Q: What does DFT (PBEsol) give for tetragonal MgSnN2 (I-42d, no. 122)?
A: The E_f is -0.42 eV per atom.

Task: estimate the r2SCAN meta-GGA result for rhombohedral Cu2Ni3Sn2 (R-3m, no. 166).
Answer: mass density 9.287 g/cm³, average nearest-neighbour interatomic distance 2.489 Å, unit-cell parameter a 4.228 Å, length of lattice vector c 18.73 Å and avg. NN distance at the Cu site (11 neighbors) 2.698 Å

Task: estimate the HSE06 hybrid DFT result for cubic Ra2LaFeO6 (Fm-3m, no. 225) (remark: not the ground state).
Answer: theoretical band gap 2.11 eV

Task: estimate the DFT (PBEsol) result for tetragonal Ba3Al2Zn (P4/mmm, no. 123) (remark: without LO-TO splitting).
Answer: highest-frequency Γ mode without LO–TO splitting 173 cm-1

Task: estimate the DFT (PBEsol) result for tetragonal Cs3ReO4 (I-42m, no. 121) (remark: without LO-TO splitting).
Answer: highest-frequency Γ mode without LO–TO splitting 839 cm-1

Task: estimate the vdW-DF2 result for orthorhombic PdSb2 (Pnnm, no. 58).
Answer: E_f -0.22 eV per atom

Q: What does r2SCAN meta-GGA give for trigonal Cd4Zn2Se5Te (P3m1, no. 156) (at 0.5 GPa)?
A: The theoretical Eg (direct) is 0.345 eV.

Q: What does PET-MAD-S 1.6+D3(BJ) (machine-learned potential) give for monoclinic MgAs4 (P21/c, no. 14)?
A: The bulk modulus B is 44 GPa.

Task: estimate the PET-OMAD-S (machine-learned potential) result for CrB-type VB (Cmcm, no. 63) (ε_biax = -1.2% in the (100) plane).
Answer: lowest zone-center optical phonon frequency (negative if imaginary) 292.4 cm-1

Q: What does DFT (PBEsol) give for orthorhombic HfZn5 (Cmmm, no. 65)?
A: The cell volume per atom is 15.1 Å³ per atom.

Task: estimate the DFT (PBEsol) result for rhombohedral CsTlPb2Cl6 (R3, no. 146).
Answer: cell volume per atom 34.0 Å³ per atom

Q: What does PET-MAD-S 1.6 (machine-learned potential) give for PNO (I212121) (-2% biaxial strain in the (010) plane)?
A: The cell volume per atom is 12.0 Å³ per atom.